First-principles data

low-density a-InGaZnO₄ model with ρ = 4.75 g·cm⁻³, O atom (neighbours Ga at 1.83 Å (which has 3 O), In at 2.03 Å (5 O), Zn at 2.10 Å (4 O); 3.14 Å from the defect) at an O vacancy (charge 0; the missing O was bonded to 1 In, 1 Ga and 1 Zn; nearest metals In at 1.6 Å, Ga at 1.7 Å, Zn at 1.8 Å, In at 3.7 Å and Zn at 4.0 Å) by r²SCAN with half a core hole (remark: such values missed their lab check; a learned potential made the glass) -> oxygen K-edge absorption threshold shift ΔE relative to the same atom in the absence of the defect -0.75 eV, shift in the center of gravity of the O K-edge absorption relative to the same atom without the defect 0.00 eV